First-principles data

| Formula | Symmetry | Method | Result | lab value |
|---|---|---|---|---|
| Th3As2N2 | C2/m, no. 12 | r2SCAN meta-GGA | density ρ 9.18 g/cc; energy above the convex hull of competing phases -54 meV per atom; atomisation energy per atom 6.53 eV per atom | - |
| KCrF3 | C2/m | r²SCAN+U | density ρ 3.38 g/cc; energy above the convex hull of competing phases 43 meV per atom | - |
| Ge3Te4 | R-3m, no. 166 | r²SCAN+rVV10 | density ρ 6.35 g/cc; energy above the convex hull of competing phases 30 meV per atom; density of states at the Fermi level 0.59 per eV per atom | - |
| hexagonal Y(OH)3 | - | r²SCAN+rVV10 | density ρ 3.91 g/cc; energy above the convex hull of competing phases -28 meV per atom; atomisation energy per atom 4.99 eV per atom | density 3.81 g/cm³ (hexagonal) |
| Cd4OS3 | Pmn21 | r²SCAN+rVV10 | density ρ 5.20 g/cc; energy above the convex hull of competing phases 44 meV per atom; atomisation energy per atom 3.05 eV per atom | - |
| Sr2CaF6 | Immm | r2SCAN meta-GGA | density ρ 3.99 g/cc; energy above the convex hull of competing phases 12 meV per atom; atomisation energy per atom 5.45 eV per atom | - |
| InO(OH) | Pmn2_1, no. 31 | r²SCAN+rVV10 | density ρ 6.18 g/cc; energy above the convex hull of competing phases -10 meV per atom; atomisation energy per atom 4.30 eV per atom | density 6.25 g/cm³ (X-ray density) |
| Zr6Ru7Ga16 | Fm-3m, no. 225 | r2SCAN meta-GGA | density ρ 8.41 g/cc; energy above the convex hull of competing phases 64 meV per atom; atomisation energy per atom 4.78 eV per atom; density of states at the Fermi level 0.41 per eV per atom | - |